Ir at the Hf position in monoclinic HfO₂ (space group #14) (total spin moment of 1 μB in the -2 charge state and 0 μB in the -3 charge state) was studied in DFT-r2SCAN (remark: one charge is never the lowest (negative U); the host also self-traps holes; such values missed their lab check), where its emission width at 0 K (hole capture at charge -3) equals 0.46 eV.